Calculated properties

Hg4MgO5 (I4/m) was studied in GGA-PBEsol (remark: without LO-TO splitting), where its highest-frequency Γ mode without LO–TO splitting equals 381 cm-1.
elemental manganese (R-3m) (+2% biaxial strain in the (0001) plane, other dimensions held) was studied in r²SCAN (remark: without LO-TO splitting), where its highest-frequency Γ mode without LO–TO splitting equals 271 cm-1.
Within rVV10, TiPt2Se6 (P-3m1) (at 6 GPa) (remark: without LO-TO splitting) is found to have a highest-frequency Γ mode without LO–TO splitting of 288 cm-1.
Within HSE, Na2ThAs2 (P-3m1) (remark: without LO-TO splitting) is found to have a highest-frequency Γ mode without LO–TO splitting of 198 cm-1.